Computed values

compound	case	method	remark	O 1s core-level binding energy (CLBE, from the surface's pre-adsorption vacuum level, aligned to one measured peak) [eV]	oxygen 1s core-electron binding energy shift (ΔCEBE) from the same level in the substrate [eV]
α-cristobalite SiO2(101) with 2.4 OSiMe3 and 2.4 OH per nm²	O atom (in a molecule with no bond to the surface; bonded to C; accepting an H bond from O) of intact adsorbed benzaldehyde, coverage 0.61 per nm²	PBEsol ΔSCF on r2SCAN+rVV10 geometries	its lab check passed, but had no case like this; one of several forms of this termination; at best metastable, as a reacted form is lower	537.16	-0.06
am-HfO2 with a surface OH concentration of 6.7 per nm²	surface O atom (bonded to 3 Hf; 3.9 Å below the adsorbate-free surface's top heavy atom) beside reacted SiMe2Cl2 (split into C2H6ClSi (on O) and Cl (on Hf)), adsorbate coverage of 0.84 per nm²	HSE06 ΔSCF on r2SCAN+rVV10 geometries	its lab check passed, but had no case like this; one small patch, and a learned potential made the glass; other products may be lower	534.17	-0.18